Calculated properties

1. rock-salt ZnO (space group Fm-3m), -0.75% biaxial strain in the (110) plane: rigid-ion Morse (force field) energy relative to the unstrained cell 1.256 meV/atom, mean in-plane stress, positive in tension -2.997 GPa
2. Hf2MoSiC4 (space group P3m1), +1.5% uniaxial strain along [1-100]: PET-OMAD-S (machine-learned potential) energy relative to the unstrained cell 1.366 meV/atom, uniaxial stress, positive in tension 2.258 GPa
3. cubic PbSe2 (space group Pa-3), (111) in-plane biaxial strain of +1.2%: DFT-r2SCAN energy relative to the unstrained cell 0.882 meV/atom, mean in-plane stress, positive in tension 0.374 GPa
4. antifluorite Li2O, -1% [001] uniaxial strain: PET-MAD-S 1.6 (machine-learned potential) energy relative to the unstrained cell 0.551 meV/atom, uniaxial stress, positive in tension -2.280 GPa
5. rhombohedral Al2PSb (space group R3m), +1.5% [0001] uniaxial strain: DFT-r2SCAN energy relative to the unstrained cell 2.217 meV/atom, uniaxial stress, positive in tension 1.909 GPa
6. MgZnGeS4 (space group I-4), +2.4% uniaxial strain along [110], other dimensions held: DFT-r2SCAN energy relative to the unstrained cell 3.232 meV/atom, uniaxial stress, positive in tension 1.945 GPa
7. trigonal BaCa2P2 (space group P-3m1), +1.5% [11-20] uniaxial strain: SCAN energy relative to the unstrained cell 1.404 meV/atom, uniaxial stress, positive in tension 0.908 GPa
8. trigonal La3LuO6 (space group P3m1), ε = +3.6% along [0001], all other strain components zero: DFT-r2SCAN energy relative to the unstrained cell 8.727 meV/atom, uniaxial stress, positive in tension 4.894 GPa
9. GaAlN2 (space group R-3m), +2.25% uniaxial strain along [0001], other dimensions held: DFT-r2SCAN energy relative to the unstrained cell 8.418 meV/atom, uniaxial stress, positive in tension 13.80 GPa
10. Ta (space group Im-3m), +2% uniaxial strain along [001]: EAM (force field) energy relative to the unstrained cell 3.466 meV/atom, uniaxial stress, positive in tension 3.204 GPa
11. tetragonal Ga2AlNP2 (space group I-4m2), ε_biax = -3.6% in the (001) plane, all other strains zero: DFT-PBEsol energy relative to the unstrained cell 36.85 meV/atom, mean in-plane stress, positive in tension -10.10 GPa
12. ZrCuSn (space group P63mc), +1.5% biaxial strain in the (0001) plane: DFT (LDA) energy relative to the unstrained cell 5.695 meV/atom, mean in-plane stress, positive in tension 3.549 GPa